formula & space group & system & functional & remark & result \\
\hline
hydrogen-terminated germanium (110) with one Ge-H bond per top-layer atom & - & etch step (*Ge)(*GeH)2GeBr + HF(g) → (*Ge)(*GeH)GeBrF + *GeH2 (HF breaking the Ge-Ge chain bond), lateral cell size: 1.36 nm² & r²SCAN+rVV10 & its k-points omit Γ, so the gap may be too wide & highest occupied orbital energy of the initial slab on the absolute vacuum scale -5.20 eV; vacuum-referenced lowest unoccupied eigenvalue of the slab prior to the step -3.10 eV \\
amorphous Ga-Zn oxide (Ga:Zn = 1:2) & - & O atom (bonded to 1 Ga and 3 Zn; 3.37 Å from the defect) at interstitial H (charge +1; as a hydroxyl; nearest metals Ga at 2.2 Å, Ga at 2.4 Å, Zn at 2.5 Å, Zn at 2.7 Å and Zn at 2.9 Å) & LAK on r²SCAN geometries & such values missed their lab check; a learned potential made the glass & electric quadrupole coupling constant C_Q of the O-17 nucleus -0.85 MHz \\
elementary step Si₂H₆* → SiH₃SiH₂* + H* on F-covered Mo(110) with 7.1 preadsorbed F atoms per nm² & - & periodic surface cell of 1.12 square nanometres & rev-vdW-DF2 & this method missed its lab check on clean surfaces' barriers; the layer rearranges into a higher form than its reference, and a lower one may exist; an adsorbate has partly split; an adsorbed state may be short-lived; it may split as it lands & transition-state energy relative to the adsorbed reactant 0.16 eV \\
Si₀.₅Ge₀.₅(100) surface with OH bound to the Si atom and H to the Ge atom of each dimer, on alternating sides of the row & - & Zr atom (in C8H25N4Zr; bonded to 4 N, and to O of the surface) of reacted Zr(NMe2)4 (turned into C8H25N4Zr (with H from the slab, on O)), adsorbate coverage of 0.82 per nm² & HSE06 ΔSCF on r²SCAN+rVV10 geometries & not checked against measurements; one random arrangement of the alloy; other products may be lower; less sure, as electrons probably drifted into a level that the hole pulls down; less sure for a transition metal in a compound & Zr 3d5/2 XPS binding-energy shift relative to Zr bonded to 4 N in gas-phase tetrakis(dimethylamino)zirconium -0.29 eV \\
the reaction H2O2* → 2 OH* on Ir(111) precovered with 7.8 Cl per nm² & - & 1.03 nm² cell & r²SCAN+rVV10//rev-vdW-DF2 & the same calculation in rev-vdW-DF2 missed its lab check on clean surfaces' barriers; the saddle has no imaginary mode on a rigid slab; the layer rearranges into a higher form than its reference, and a lower one may exist; the search may have missed a lower arrangement of the layer; the saddle is mainly another motion than the bond's breaking & TS energy shift, covered minus clean surface, gas-referenced 0.15 eV \\
amorphous-phase Nb₂O₅ & - & reaction Nb-O + HCl → Nb-Cl + H-O of one molecule with one Nb-O bond, initial adsorbate-free structure, one representative bond, r = 1.94 Å, attacked atom Nb (neighbors O ×7), leaving atom O (neighbors Nb ×2, bond angle 166°) & r²SCAN+rVV10 & a learned potential made the glass & partial charge of the attacked niobium from Bader analysis 2.83 e; q_Bader(leaving O) -1.12 e \\
gas-phase protolysis MoH2Cp2 + HBr → MoHCp2Br + H2 & - & - & ωB97M-V//ωB97X-D3(BJ) & - & κ_Eckart (highest TS, 100 °C) 1.3; κ_Eckart (highest TS, 200 °C) 1.2; κ_Eckart (highest TS, 300 °C) 1.1; κ_Eckart (highest TS, 400 °C) 1.1 \\
amorphous phase of In-Ga-Zn-O with 3:2:1 cation stoichiometry & - & O atom (bonded to 3 In and 1 Zn at 1.96 to 2.25 Å), non-defective cell, melt-quench realization 6 & r2SCAN & such values missed their lab check; a learned potential made the glass & electric quadrupole coupling constant C_Q of the O-17 nucleus 2.71 MHz; EFG tensor asymmetry 0.65 \\
the product complex of the gas-phase ligand exchange PtH(CH3)2Cp + AlH3 → PtH2(CH3)Cp + AlH2(CH3) & - & singlet & r²SCAN-D4//ωB97X-D3(BJ) & not checked against measurements & H − H(separated reactants) at 298 K -117.5 kJ mol⁻¹ \\
aqueous conversion of [Hf(H3SiO4)2(OH)3(H2O)]⁻ (octahedral, singlet, ligand bound by 2 O, protonated at O ×6) to [Hf(H3SiO4)2(OH)3]⁻ (trigonal bipyramidal, singlet, ligand bound by 2 O, protonated at O ×6) & - & balanced by liquid water; ligand, in any protonation state: silicate & LC-ωPBE-D3(BJ)/SMD//B3LYP-D4 with no outer waters & not checked against measurements & ΔG⦵ at 25 °C 16.1 kJ mol⁻¹ \\
beta-Ga2O3 & C2/m & Sr on Ga's site, charge 0, spin 1/2, on the Ga site with 6 O at a mean 2.00 Å, about C1 symmetry, nucleus: O with 3 Ga at 1.86 to 2.05 Å, 2.38 Å from the atom with the most spin & HSE06 & a lower, rearranged state exists & ¹⁷O hyperfine coupling (Axx + Ayy + Azz)/3 -66.4 MHz; ¹⁷O anisotropic hfi parameter (A∥ − a)/2 -49.4 MHz; oxygen-17 quadrupole coupling constant (QCC) 3.00 MHz; asymmetry parameter of the electric-field-gradient (EFG) tensor 0.80; Voronoi atomic spin population ρ 0.299 electrons; atomic s spin population ρs (PAW sphere) 0.010 electrons \\
trifluoroacetylacetone (enol) adsorbed on bare monoclinic HfO2(-111) & - & coverage 0.76 per nm², intact & rev-vdW-DF2//r²SCAN+rVV10 & not checked against measurements; at best metastable, as a reacted form is lower in r2SCAN+rVV10 & binding energy to the surface (negative if bound) -1.77 eV \\
an As dangling bond (backed by two Ga and one As) near the interface of Al2O3 on As-terminated GaAs(001) & - & 1.6 Å into the GaAs from interface 2, the lower As-terminated (001) face of GaAs against Al2O3, total charge 0, reaction: As-H + H2O → As-OH + H2 & HISS & one path at one site in one model; an end point may not be fully relaxed; the path dips below its start; not checked against measurements & E_rel of the initial state (ref. charge-neutral passivated site alone and free H₂O) -0.50 eV \\
isolated Mg adatom on Ru(0001) at an A step (square microfacet) & - & - & transition-state theory on r²SCAN+rVV10 with PBEsol's prefactor & this method missed its lab check on barriers; the slab's magnetism may be an artefact & single-path hop rate of a step-attached adatom along the step foot at 25 °C 4.6e+07 s⁻¹; single-path hop rate of a step-attached adatom along the step foot at 100 °C 4.6e+08 s⁻¹; single-path hop rate of a step-attached adatom along the step foot at 250 °C 6.3e+09 s⁻¹; single-path hop rate of a step-attached adatom along the step foot at 400 °C 2.7e+10 s⁻¹ \\
Al₂O₃ (amorphous, 7.2 surface OH per nm²) & - & F atom (in a molecule with no bond to the surface; bonded to C; one of 8 alike) of intact adsorbed octafluorocyclobutane, adsorbate coverage of 0.90 per nm² & PBEsol ΔSCF on r²SCAN+rVV10 geometries & not checked against measurements; one small patch, and a learned potential made the glass; the surface is metastable, as it has a lower form; a bond of the surface opens & F 1s core-level shift (CLS) from the line of F bound to C in gas-phase C₄F₈ -1.44 eV \\
α-GaN & - & sulfur-for-nitrogen substitution adjacent to a vacant gallium site, charge -1, C1 but nearly Cs symmetry, atom: the defect's S, with 3 Ga as neighbours & r2SCAN & - & maximum eigenvalue of the atom's 3×3 on-site Hessian block (all other atoms frozen) 16.0 eV/Å²; on-site IFC (intermediate axis, other atoms fixed) 14.4 eV/Å²; self-force constant along the softest principal axis with the rest of the lattice frozen 9.26 eV/Å² \\
β-Si₃N₄(0001) with 6.0 NH₂/nm² and 6.0 NH/nm² & - & band of the rock of NH2 bonded to N (mixed with the bend of NH bonded to Mo and N; wag of NH2 bonded to two Si; one mode per cell) at the reacting site after the step N-MoF5* + N2H4 → N-MoF4(NHNH2)* + HF (earlier: MoF6 binds at N-H and loses F as HF; one surface proton had also moved), slab model with a cell area of 1.5 nm² & PBEsol & not checked against measurements; the product may have lower forms; rough, from few k-points & per-cell infrared absorption intensity summed over x and y in the surface plane 2.4 km/mol \\
the second transition state in the aqueous cleavage of the Si-O bond of Si(OH)3-OSi(OSiH3)3 (a cluster model of SiO2) by water (helped by H3PO4) & - & 3 further explicit waters, etchant at 1 mol/L, associative path; at this point: Si-O breaks and 2 H transfers & B3LYP-D4/C-PCM & - & Si-O bond distance (bond to the leaving group) 1.906 Å; magnitude of the imaginary frequency ν‡ 514 cm-1 \\
(CH₃)₂NNH₂* dissociation to CH₃N(CH₂)NH₂* + H* at the (111) surface of nickel & - & - & harmonic transition-state theory on rev-vdW-DF2 & this method missed its lab check on barriers & 200 °C forward rate constant, log10(k/s⁻¹) 6.6; 300 °C forward rate constant, log10(k/s⁻¹) 7.7; 400 °C forward rate constant, log10(k/s⁻¹) 8.6; log10 of the reverse reaction rate per site in s⁻¹ at unit coverages and 300 °C 6.3; log10 of the reactive sticking coefficient at 300 °C 0.0 \\
inward diffusion of Si at the Al/Ru-terminated RuAl(110) surface & - & 1.3 Si atoms/nm², from its most stable site on the surface to that 2.15 to 4.3 Å deep & BEEF-vdW on rescaled rev-vdW-DF2 geometries & not checked against measurements; the saddle leads to a state with a displaced host atom & overall energy barrier without zero-point correction 4.74 eV \\
vacancy-compensated Be-doped Pca2₁ HfO₂, Be on 3.12% of cation sites and vacancies on 1.56% of O sites & - & (001)-oriented film at -2% epitaxial strain, biaxial, one Hf₃₁BeO₆₃ special quasirandom structure, uniform switching through the Pbcm phase, oxygen ions passing through the cation planes & r²SCAN+rVV10 & this method missed its lab check; real films switch at far lower fields & ideal coercive field from the steepest point of the switching energy profile, forward 21.3 MV/cm; homogeneous-switching coercive field from the path's steepest slope, backward 19.0 MV/cm \\
Sn replacing Ga near the interface of an amorphous Al₂O₃ layer on amorphous InGaZnO₄ & - & 2.5 Å into the a-InGaZnO₄ from interface 2 & HSE06 & one site in one model; shallow levels aren't counted & stable charge state across the a-InGaZnO₄ band gap 1 e \\
Si(100)-(2×1) with 0.5 ML NH₂ and 0.5 ML H (one of each on every dimer, NH₂ all on one side of the row) & - & band of the Hf-N stretch of NH bonded to Hf and Si (one mode per cell) at the reacting site after the step N-H* + Hf(NEtMe)4 → N-Hf(NEtMe)3* + HNEtMe, slab model with a cell area of 1.2 nm² & r²SCAN+rVV10 & the product may have lower forms & harmonic vibrational frequency 467 cm-1; harmonic frequency ω of the deuterated analog (D for H) 438 cm-1 \\
[Ru(C₂H₇NO)₂(H₂O)₂]2+ (solvent: water) & - & octahedral, singlet, ligand bound by 2 alcohol OH and 2 amine N, protonated at coordinated alcohol O ×2; ligand, in any protonation state: ethanolamine & ωB97M-V/SMD//B3LYP-D4 with no outer waters & - & net atomic charge of ruthenium from intrinsic atomic orbitals 0.80 e; mean intrinsic atomic orbital charge per ethanolamine ligand 0.44 e; mean IAO partial charge on the H₂O ligands 0.16 e; q_IAO(most positive H) 0.435 e \\
diffusion of the pair of substitutional As and a vacancy on Si sites along the coincidence interface of C54 TiSi2(001) with Si-terminated 3C-SiC(111) & - & supercell of 3:7 surface unit cells, 10.7° in-plane rotation, 1.6% and 1% strain applied to SiC, indexed with a < b < c & r2SCAN & this method missed its lab check; an idealized interface & defect segregation energy with respect to bulk TiSi₂ (negative = bound) -2.20 eV \\
GaAlSb2 & P-4m2 & K on Ga's site, an ordered alloy & r²SCAN+rVV10 & the spin is unsure & unpaired electron number in the q = 0 state 2; unpaired electron number in the q = -2 state 0.0; μ_K in the PAW sphere at defect charge state q = 0 0.06 μ_B \\
cubic Rh & Fm3̄m & uniaxial deformation normal to the (110) planes, Poisson effect suppressed & r2SCAN & run without spin, though a magnetic state lies lower at the highest stress & strain energy at 1.2% tensile strain 3.0 meV atom⁻¹; strain energy at 3% tensile strain 18.0 meV atom⁻¹; strain energy at 6% tensile strain 65.0 meV atom⁻¹; strain energy at 9% tensile strain 131.3 meV atom⁻¹ \\
CoSi2 & Fm-3m & interstitial O, most stable site, O next to 2 Si, host Co displaced off the lattice sites & r2SCAN & - & smallest ħω of the three localized O modes in a rigid host lattice 29 meV; O vibrational energy ħω (middle of three modes, frozen host lattice) 57 meV; vibrational quantum hν of O in a rigid host (stiffest of three modes) 67 meV \\
amorphous phase of In-Ga-Zn-O with 1:1:4 cation stoichiometry & - & Ga atom (bonded to 4 O at 1.83 to 1.88 Å) (the lower in coupling of 2 such), non-defective cell, melt-quench realization 5 & r2SCAN & such values missed their lab check; a learned potential made the glass & ⁷¹Ga quadrupole coupling constant (C_Q) 12.1 MHz; EFG tensor asymmetry 0.89 \\
the reaction CH3N(CH3)CH2CH* → CH3N(CH3)CHCH* + H* on Al-terminated NiAl(100) & - & - & r²SCAN+rVV10//rev-vdW-DF2 & not checked against measurements & ΔEr (each adsorbed species calculated separately) -0.38 eV \\
S absorbed interstitially just under the Si-terminated IrSi(011) surface & - & axes b < a < c, 1.3 S atoms/nm², most stable site up to 2.15 Å deep & rev-vdW-DF2 & this method missed its lab check on pure metals; metastable, as a structure with a displaced host atom lies over 1 eV lower & E_abs (S reference: H₂S(g) − H₂(g), exothermic if < 0) 2.54 eV; energy referenced to sulfur adsorbed on the surface 3.81 eV \\
elementary step CH₃CCHC(CH₂)O* + * → CH₂C(O)CHC* + CH₃* on Al-terminated Ni₂Al₃(101̄1) & - & - & rev-vdW-DF2 & not checked against measurements & ΔEr (each adsorbed species calculated separately) -0.84 eV \\